{"formula": "hexagonal SnTi3", "case": "In_Sn, substituted fraction x = 1/6", "xc": "vdW-DF2", "density of states within about 0.4 eV of the Fermi energy [states/eV per atom]": 1.403}